r2SCAN+rVV10 shifted to the HSE06 gap gives Cu₂TiF₈ (C2/m) a long-wavelength refractive index of 1.59, a high-frequency dielectric constant ε∞ of 2.53, a refractive index at 589 nm of 1.61, a Δn (long-wavelength limit) of 0.101, an optical anisotropy Δn (589 nm) of 0.109 and a Vd of 51.